* GeSe2 (I-42d), neutral O interstitial, 24-atom cell, Se-rich: vdW-DF-cx (remark: doubtful: it includes the strain energy of another functional's geometry) formation energy -0.93 eV